DFT results

formula & symmetry & case & method & remark & result \\
\hline
WPtSi & Pnma, orthorhombic & - & PBE+rVV10L & - & D(E) averaged from about 0.4 eV below to about 0.4 eV above E$_{F}$ 0.551 states/eV per atom \\
HfSi$_{3}$C$_{3}$Sn & P3m1, trigonal & - & LAK & doubtful & D(E) averaged from about 0.4 eV below to about 0.4 eV above E$_{F}$ 0.232 states/eV per atom \\
MnCoPtPd & Pmm2, orthorhombic & -1% uniaxial strain along [100] & DFT (PBEsol) & - & D(E) averaged from about 0.4 eV below to about 0.4 eV above E$_{F}$ 1.033 states/eV per atom; largest on-site spin moment 3.546 μB \\
Ti6AlInC2 & Pmma & +3% biaxial strain in the (100) plane & DFT (PBEsol) & - & D(E) averaged from about 0.4 eV below to about 0.4 eV above E$_{F}$ 0.729 states/eV per atom; strain energy per atom 23.74 meV/atom; mean biaxial stress (tension positive) 9.051 GPa \\
Au$_{4}$C$_{2}$N$_{3}$F$_{3}$ & P$\bar{6}$2m, hexagonal & - & PBE+D3(BJ) & doubtful & D(E) averaged from about 0.4 eV below to about 0.4 eV above E$_{F}$ 0.554 states/eV per atom \\
Na$_{2}$V$_{3}$S$_{6}$Te & P$\bar{6}$2m, hexagonal & +2.25% shear strain between [0001] and [1-100] & LAK & - & D(E) averaged from about 0.4 eV below to about 0.4 eV above E$_{F}$ 0.418 states/eV per atom \\
WMo$_{2}$TaTe$_{8}$ & Pm, monoclinic & - & DFT (LDA) & - & D(E) averaged from about 0.4 eV below to about 0.4 eV above E$_{F}$ 0.338 states/eV per atom \\
TiVO$_{4}$ & I4$_{1}$md, tetragonal & - & revPBE & - & D(E) averaged from about 0.4 eV below to about 0.4 eV above E$_{F}$ 0.325 states/eV per atom; spin polarization near the Fermi level 88.89 %; largest on-site spin moment 0.751 μB \\